First-principles data

formula & space group & case & method & remark & result & lab value \\
\hline
HfZrO4 & R-3m & at 1.5 GPa & r2SCAN & without LO-TO splitting & highest Γ-point phonon frequency 605 cm-1 & - \\
B2 LiMg & - & - & AM05 & without LO-TO splitting & highest Γ-point phonon frequency 355 cm-1 & - \\
rhombohedral InBPAs & R3m, rhombohedral & at p = 7.5 GPa & PBE & - & calculated density 5.769 g/cc; nearest-neighbor distance averaged over all atoms 2.126 angstrom; minimum first-shell distance around B 1.884 angstrom; longest B bond length in the first coordination shell 2.091 angstrom; volumetric change -14.88 % & - \\
cubic aluminum phosphide & - & (111) biaxial strain, ε = +1.6% & PBEsol & - & calculated direct band gap 2.767 eV & unstrained AlP (zincblende, F-43m): smallest direct gap 3.62 eV (300 K, excitonic gap, photoluminescence) \\
monoclinic AuAg7InSb & Pm, monoclinic & - & MACE-MPA-0 (machine-learned potential) & without LO-TO splitting & highest Γ-point phonon frequency 147 cm-1 & - \\
rhombohedral ordered LiTa0.5Nb0.5O3 & R-3, rhombohedral & -1% [1-100] uniaxial strain & SevenNet-0 (machine-learned potential) & - & mean atomic volume 10.9 Å³ per atom & - \\
trigonal ordered Cs0.5K0.5Br & P-3m1, trigonal & - & GW (G0W0 from PBE) & - & calculated direct band gap 6.651 eV & - \\
trigonal HgMg2Se3 & P-3m1, trigonal & - & PET-OMat-S (machine-learned potential) & - & mean atomic volume 22.3 Å³ per atom & - \\